{"formula": "Hg3BeS4", "sg": "P-43m", "xc": "DFT (LDA)", "hole mass (harmonic mean over directions) [m_e]": 0.830}
{"formula": "C22H10Cl4N2", "sg": "P-1", "case": "at 4 gigapascals", "xc": "rVV10", "remark": "doubtful", "hole mass (harmonic mean over directions) [m_e]": 1.436}
{"formula": "ordered LaMo0.5W0.5N3", "sg": "R3", "case": "at the lattice parameters of Lu2MoWN6", "xc": "DFT-PBEsol", "hole mass (harmonic mean over directions) [m_e]": 1.553, "median energy of the optical transitions [eV]": 3.110}
{"formula": "Na2O (sodium oxide)", "sg": "P42/mnm", "xc": "DFT-PBEsol", "remark": "doubtful", "hole mass (harmonic mean over directions) [m_e]": 1.163}
{"formula": "ordered PbS0.4Se0.2Te0.4", "sg": "I4mm", "case": "(110) biaxial strain, ε = +2.4%", "xc": "DFT-PBEsol", "remark": "doubtful", "hole mass (harmonic mean over directions) [m_e]": 0.312}
{"formula": "InNa3Cl6", "sg": "R-3", "xc": "DFT-PBEsol", "remark": "doubtful", "hole mass (harmonic mean over directions) [m_e]": 4.734}
{"formula": "Cu2ScYO4", "sg": "P-3m1", "case": "(0001) biaxial strain, ε = -1.2%", "xc": "TASK", "remark": "doubtful", "hole mass (harmonic mean over directions) [m_e]": 6.446}
{"formula": "CO2 (carbon dioxide)", "sg": "Pbcn", "case": "at 3 gigapascals", "xc": "TASK", "remark": "doubtful", "hole mass (harmonic mean over directions) [m_e]": 2.749}
{"formula": "ordered AuTe0.25Se0.25S1.5", "sg": "P1", "xc": "LAK", "remark": "doubtful", "hole mass (harmonic mean over directions) [m_e]": 1.125}
{"formula": "LuCaNaH6", "sg": "P-6", "case": "(11-20) biaxial strain, ε = -0.8%", "xc": "DFT-PBEsol", "remark": "doubtful", "hole mass (harmonic mean over directions) [m_e]": 1.529}
{"formula": "Ge2PbCl7F", "sg": "Cm", "xc": "rev-vdW-DF2", "hole mass (harmonic mean over directions) [m_e]": 1.919}
{"formula": "zinc blende beryllium sulfide", "sg": "F-43m", "xc": "DFT-PBEsol", "hole mass (harmonic mean over directions) [m_e]": 0.452}
{"formula": "BiScPb2O6", "sg": "R-3", "case": "under uniaxial strain of -0.75% in the [0001] direction", "xc": "DFT-PBEsol", "remark": "doubtful", "hole mass (harmonic mean over directions) [m_e]": 1.302}
{"formula": "cubic perovskite rubidium calcium hydride", "case": "(001) plane strained biaxially by +2.4%, remaining dimensions unchanged", "xc": "DFT-HSE06", "remark": "doubtful", "hole mass (harmonic mean over directions) [m_e]": 4.266}
{"formula": "BeHgMgS3", "sg": "P3m1", "xc": "DFT-PBEsol", "hole mass (harmonic mean over directions) [m_e]": 0.542, "shear modulus (Hill average) [GPa]": 19.99, "Young's modulus (Hill average) [GPa]": 54.43, "elastic constant C11 [GPa]": 86.90, "elastic constant C12 [GPa]": 49.79}
{"formula": "PbB2Se4", "sg": "I422", "xc": "AM05", "remark": "doubtful", "hole mass (harmonic mean over directions) [m_e]": 0.414}